HSE run on interstitial C atom close to the interface between SiO2 and 4H-SiC(11-20), in amorphous SiO2, 4.7 Å from interface 1, coordinated by 2 O and 1 Si in charge state +2 and by 1 O and 2 Si in charge state -2 (remark: one site in one model; includes a wider rearrangement of the stack; not converged with the cell's size; this method missed its lab check) finished: trap energy E_T − E_V for the +2/0 transition, with E_V of 4H-SiC = 1.52 eV, depth of the +2/0 charge transition level below the conduction band edge of 4H-SiC = 1.61 eV, (+2/0) charge transition level above the VBM of amorphous SiO2 = 3.82 eV, E_C − E_t (+2/0, a-SiO2) = 3.65 eV, trap energy E_T − E_V for the 0/-1 transition, with E_V of 4H-SiC = 2.59 eV, depth of the 0/-1 charge transition level below the conduction band edge of 4H-SiC = 0.55 eV